{"compound": "(111)A-oriented InP with a clean 2×2 surface", "system": "reaction Zn(CH3)2(g) → ZnCH3* + CH3* (dissociative adsorption; ZnCH3 goes to the P atom and CH3 to the In atom) at two bonded surface atoms (bare In and bare P), 1.80 nm² cell", "method": "rev-vdW-DF2//r2SCAN+rVV10", "remark": "r2SCAN+rVV10 missed its lab check on barriers", "transition-state energy relative to the adsorbed state [eV]": 0.19, "energy of the transition state above the separated reactants [eV]": -0.20, "reverse activation energy [eV]": 1.25, "energetic span of the reaction path (largest rise from any state to a later one) [eV]": 0.19}
{"compound": "tetragonal (P42/nmc) ZrO2 with Al on 6.25% of the cation sites and compensating vacancies on 1.56% of the O sites, with the dopants filling adjacent cation planes in turn, normal to the polar phase's c axis", "system": "stress-free, Zr30Al2O63 cell", "method": "HSE06 on r2SCAN+rVV10 geometries", "remark": "not checked against measurements", "calculated band-gap energy (counting any defect levels) [eV]": 5.5}
{"compound": "Mo–O bond cleavage in MoO₂(OH)-OMoO₂OH (MoO₃ cluster model) by two HF molecules in aqueous solution", "system": "3 further explicit waters, etchant at 1 mol/L, its parts already together, a path on which the metal first binds the new group", "method": "ωB97M-V/C-PCM//B3LYP-D4", "remark": "this method missed its lab check; the change with temperature is unreliable; a lower path may exist; the metal has fewer neighbors than in many solids, so may react far more easily than its film; the metal may hold too few waters; ωB97M-V's barriers on metals are below measured ones; forms with a further bridge, which can be much lower, were left out", "log10 of the pseudo-first-order Eyring rate constant per bond in s⁻¹ at 80 °C and 1 mol/L preassociated etchant": 7.5}
{"compound": "interstitial H near the interfaces of the HfO₂/SiO₂ stack on Si(001)", "system": "1.4 Å into the amorphous SiO2 from interface 1, the upper (001) face of Si against SiO2, bonded to 2 Si at charge +1, bonded to 1 Si at charge -1", "method": "hybrid DFT (HSE06)", "remark": "one site in one model; its rebonding leaves an atom further out short of a bond; its depth differs with its charge; this method missed its lab check", "Hubbard U of the defect level, U_eff, with q = 0 as the middle charge state [eV]": 0.25}
{"compound": "surface of dried amorphous SiO₂, with exposed Si atoms under strain and 1.4 free OH per square nanometre", "system": "C atom (bonded to N and 3 C; one of 2 alike) of intact adsorbed SiH2(NHtBu)2, coverage 0.69 per nm²", "method": "r2SCAN on r2SCAN+rVV10 geometries", "remark": "one small patch, and a learned potential made the glass; the surface is metastable, as it has a lower form", "Bader charge on C in the ground state [e]": 0.40, "atoms-in-molecules (AIM) charge on C with the core vacancy present and its charge counted [e]": -0.70, "Bader electrons gained by the adsorbate upon core-hole creation (overestimates the charge transfer)": 0.09, "initial-state ΔBE(C 1s) range across like atoms (max − min) [eV]": 0.30}
{"compound": "amorphous SiCN:H dielectric whose H atomic fraction is 21% (represented by Si₄₆N₃₂C₂₆H₂₈)", "system": "reaction Si-H + HBr → Si-Br + H2 of one molecule with one Si-H bond, at one 1.5 Å bond picked as typical, with the attacked Si bonded to H at 1.50, C at 1.78, C at 1.82 and C at 1.97 Å, and the leaving H to 1 Si, at the transition state", "method": "r2SCAN+rVV10", "remark": "the glass is a bond-switching model; other bonds change too", "imaginary normal-mode frequency with the remainder of the glass matrix immobilized [1/cm]": 78, "Si–H distance (attacked atom to leaving atom) [Å]": 2.41, "distance between the attacked Si and the Br of the molecule [Å]": 3.22, "Br(molecule)–H(transferred) distance [Å]": 2.32, "leaving-H to transferred-H distance [Å]": 0.76}
{"compound": "alpha-Al₂O₃", "system": "Hg_Al defect, net spin 1 μB at charge -2 and 0 μB at charge -3", "method": "HISS + one-dimensional multiphonon theory with HSE06 coupling", "remark": "such values missed their lab check badly, and real capture can be far faster", "direct multiphonon-emission cross section for conduction-band electron capture at 300 K, q = -2 [cm²]": 2e-17}
{"compound": "H-free amorphous silicon oxycarbide with 9 at.% C (Si₄₂C₁₀O₆₄ model)", "system": "reaction Si-C + CH3OH → Si-OCH3 + H-C of one molecule with one Si-C bond, at one 1.94 Å bond picked for a low transition state, with the attacked Si bonded to 3 O and 1 C, and the leaving C to 4 Si at angles of 106°, 110° and 114° to the bond", "method": "r2SCAN+rVV10", "remark": "this method missed its lab check on reaction energies; the glass is a bond-switching model", "reaction energy relative to the gas-phase molecule and the pristine glass (negative = exothermic) [eV]": -1.30}
{"compound": "amorphous indium gallium zinc oxide with an atomic ratio of In:Ga:Zn = 2:1:1", "system": "O atom (bonded to 1 In, 1 Ga and 1 Zn; 2.73 Å from the defect) at an O vacancy with one H 2.9 Å away (charge -1; as H on metal; the missing O was bonded to 2 In, 1 Ga and 1 Zn; the metals nearest to the vacant site are Ga at 1.6 Å, In at 1.9 Å, Zn at 2.3 Å, In at 2.3 Å and Zn at 3.0 Å)", "method": "DFT (r2SCAN)", "remark": "not checked against measurements; a learned potential made the glass; it may ionize in a larger cell; metals trap two of the electrons, and in HSE06 such forms are almost never as stable as charge +1; without the cell's charged background, about 0.2 eV higher per unit of positive charge; with the core hole its sign may differ", "O 1s binding energy shift without final-state effects, relative to the O average in the defect-free film [eV]": 0.20, "initial-state O 1s core-level binding energy shift relative to the same atom in the defect-free structure [eV]": -0.16}
{"compound": "bilayer of MoSiGeN4 (N-Ge-N-Mo-N-Si-N from the bottom) on WSi2N4 in AbBcBbA BcCaCcB stacking", "system": "sites lettered from the bottom, anions in capitals, strained to a common lattice", "method": "optB86b-vdW", "remark": "not checked against measurements", "interlayer distance between facing atomic planes [Å]": 2.915, "electrostatic potential step Δφ across the slab (vacuum above minus below) [mV]": 692.6, "rigid-layer shear mode frequency [1/cm]": 16.6, "out-of-plane rigid-layer mode frequency [1/cm]": 28.5}
{"compound": "wurtzite GaN", "space_group": "P6₃mc, hexagonal", "system": "In_Ga-V_Ga complex, charge 0, spin 3/2, about Cs symmetry, nucleus: N with 3 Ga at 1.94 Å, with the most spin", "method": "PBEsol on HSE06 geometries", "isotropic hyperfine parameter A_iso of ¹⁴N [MHz]": 7.71, "dipolar hyperfine coupling T of ¹⁴N (A∥ = A_iso + 2T) [MHz]": 9.65, "¹⁴N quadrupole coupling constant e²qQ/h [MHz]": 2.44, "Voronoi atomic spin population ρ [electrons]": 0.648}
{"compound": "gaseous SiH3(CH2tBu)", "system": "name: (neopentyl)silane", "method": "G0W0@ωB97X-D3(BJ)//ωB97X-D3(BJ)", "remark": "not checked against measurements", "IE of occupied level 13, numbered from the top with degenerate levels merged [eV]": 22.3, "IE of occupied level 14, numbered from the top with degenerate levels merged [eV]": 25.9}
{"compound": "scission of the Si-N bond of Si(NHSiH₃)(NH₂)₂-NHSiH₃ (a Si3N4 model cluster) by H₂F₃⁻ in aqueous solution", "system": "3 further explicit waters, etchant at 1 mol/L, associative path", "method": "PBE0-D3(BJ)/SMD//B3LYP-D4", "remark": "this method missed its lab check; probably overstates the barrier, as another protonated group would leave first; ωB97M-V's Si-N barriers are far below those from measured etch rates", "Δ‡G at 25 °C (greatest increase from the reactants or any preceding local minimum) [kJ mol⁻¹]": 46.5, "log10 of the pseudo-first-order Eyring rate constant per bond in s⁻¹ at 25 °C and 1 mol/L etchant": 4.6}
{"compound": "initially bare GaAs(110), after adsorbing 17.7 Cl per nm²", "system": "reaction 1/2 Cl2(g) → Cl(surface), 1.35 nm² cell", "method": "rev-vdW-DF2//r2SCAN+rVV10", "remark": "r2SCAN+rVV10 missed its lab check on metals; a rebuilt layer, which a real surface needn't reach", "mean differential reaction energy over the coverage step from 13.3 per nm² to this coverage [eV]": -0.97}
{"compound": "cubic Y2O3", "space_group": "Ia-3", "system": "Si on Y's site next to interstitial O, charge +1, C1 symmetry, local vibrational mode: the 5th highest of 5", "method": "DFT (r2SCAN)", "remark": "its lab check passed, but had no case like this; may lie within the host's longitudinal optical band", "vibrational frequency in the harmonic approximation [1/cm]": 641, "harmonic LVM frequency ω with ³⁰Si instead of ²⁸Si as the defect Si atom [1/cm]": 638, "harmonic wavenumber after ¹⁶O → ¹⁸O isotopic substitution of the defect's oxygen [1/cm]": 636}
{"compound": "interstitial H near the interface of HfO2 on Si(001)", "system": "0.6 Å into the amorphous HfO2 from interface 2, the lower (001) face of Si against HfO2, bonded to 1 O at charge +1, bonded to 1 Si at charge -1", "method": "DFT (r2SCAN)", "remark": "one site in one model; the same calculation in HSE06 missed its lab check", "(+1/-1) charge transition level above the Si VBM [eV]": 0.51}
{"compound": "amorphous indium zinc oxide with an atomic In:Zn ratio of 2:1", "system": "In atom (bonded to 5 O; to 6 O without the defect; 2.49 Å from the defect) at an O vacancy holding one H (charge -1; as H on metal; the missing O was bonded to 4 In; nearest metals In at 1.7 Å, In at 2.4 Å, In at 2.5 Å, In at 2.5 Å and Zn at 2.8 Å)", "method": "HSE06 on r2SCAN geometries", "remark": "such values missed their lab check, which had only other elements; a learned potential made the glass; it may ionize in a larger cell; metals trap two of the electrons, and in HSE06 such forms are almost never as stable as charge +1; includes a lasting rearrangement of the glass", "¹¹⁵In nuclear quadrupole coupling constant (C_Q) [MHz]": 303}
{"compound": "amorphous indium gallium zinc oxide with an atomic ratio of In:Ga:Zn = 1:3:6", "system": "Zn atom (neighbours O at 1.90, 2.17 and 2.17 Å; H at 1.57 Å; nearest metal Zn at 2.82 Å; 1.57 Å from the defect) at interstitial H (charge -1; as H on metal; nearest metals Zn at 1.6 Å, Zn at 1.8 Å, Ga at 2.5 Å, Zn at 3.1 Å and In at 3.2 Å)", "method": "DFT (r2SCAN)", "remark": "such values missed their lab check; a learned potential made the glass; usually not the lowest form at this charge; the sign means little, as η is near 1", "electric quadrupole interaction constant C_Q(⁶⁷Zn) [MHz]": -42.8, "asymmetry parameter of the nuclear quadrupole interaction": 0.90}
{"compound": "Si₂H₆ at the mono-Cl-terminated Si(111) surface, one Cl per topmost Si", "system": "coverage 0.87 per nm², intact", "method": "RPBE-D3//r2SCAN+rVV10", "remark": "not checked against measurements; at best metastable, as a reacted form is lower in r2SCAN+rVV10", "adsorbate binding energy Eb (more negative = stronger binding) [eV]": -0.21}
{"compound": "hydroxylated m-ZrO₂(1̄11) at a bridging OH coverage of 4.5 nm⁻²", "system": "Cl atom (in Cl3Ti; bonded to Ti, and to Zr of the surface; Cl-Ti 2.38 Å, Cl-surface Zr 2.76 Å) of the adsorbed product of the step O-H* + TiCl4 → O-TiCl3* + HCl, coverage 0.75 per nm²", "method": "r2SCAN+rVV10", "remark": "the product may have lower forms", "z − z(top heavy atom of the adsorbate-free surface) [Å]": 1.1}
{"compound": "amorphous Zn2SiO4", "system": "reaction Si-O + H2 → Si-H + H-O of one molecule with one Si-O bond, at one 1.68 Å bond picked as typical, with the attacked Si bonded to 4 O, and the leaving O to 1 Si and 3 Zn at angles of 87°, 108° and 108° to the bond, in the product", "method": "r2SCAN+rVV10", "remark": "a learned potential made the glass; other bonds change too; reducing the cations instead may be far more favourable", "net Bader charge of the silicon atom under attack [e]": 3.12, "net Bader charge on the departing O [e]": -1.26, "AIM charge on the attacking hydrogen atom from the reactant molecule [e]": -0.67, "Bader charge on the transferred H atom [e]": 0.62}
{"compound": "HfZrO4", "space_group": "Pc", "system": "Cr on Hf's site, net spin 2 μB at charge 0 and 3 μB at charge -1", "method": "DD-r2SCAN", "remark": "such barriers missed their lab check, and real ones can be far lower", "ΔEb for electron capture, q = 0 (classical, from potential energy curves along the configuration coordinate) [eV]": 1.73, "Marcus-theory energy barrier to electron capture, initial charge 0 [eV]": 2.05}
{"compound": "subsurface interstitial B under the N-terminated ε-TaN(10-11) surface", "system": "1.2 B atoms/nm², most stable site up to 2.15 Å deep", "method": "rev-vdW-DF2", "remark": "metastable, as a structure with a displaced host atom lies over 1 eV lower", "vertical offset of B above the highest atoms of the clean substrate [Å]": -1.77, "distance between B and the closest N atom [Å]": 1.45, "distance between B and the closest Ta atom [Å]": 2.18, "Bader charge on B [e]": 0.12}
{"compound": "oxygen ingress at the Co/Si-terminated (100) face of CoSi", "system": "the most weakly bound atom of an adsorbed layer of 10.3 O atoms/nm² (8 per cell), with the others left on the surface, from its most stable site on the surface to that up to 2.15 Å deep", "method": "rev-vdW-DF2", "remark": "not checked against measurements; metastable, as a structure with a displaced host atom lies lower; the highest saddle may be that of a move along the surface; the saddle leads to a state with another adatom moved", "overall activation energy (no ZPE) [eV]": 1.47, "zero-point vibrational energy (ZPVE) correction to the barrier height [eV]": -0.04, "pre-exponential factor at 300 °C [s⁻¹]": 9.9e+12}